| compound | space group | method | largest atomic magnetic moment [Bohr magnetons] | saturation magnetisation μ_0M_s [T] |
|---|---|---|---|---|
| CuFeSeI | P3m1 | r2SCAN+rVV10 | 3.24 | 0.00 |